Simulation summary

We ran HSE06 hybrid DFT on the In–In complex (In_Sn–In_Sn) in rutile SnO2 (space group P42/mnm) (charge -1, spin 1/2, about Cs symmetry, nucleus: Sn with 6 O at 2.03 to 2.07 Å, 4.68 Å from the atom with the most spin) (remark: the isotropic part lacks core polarization) and found that its tin-119 hyperfine tensor eigenvalue with the smallest absolute value is 15.7 MHz, its intermediate-magnitude principal value of the ¹¹⁹Sn hyperfine tensor is 15.7 MHz and its principal ¹¹⁹Sn hyperfine coupling constant of largest magnitude is 17.0 MHz.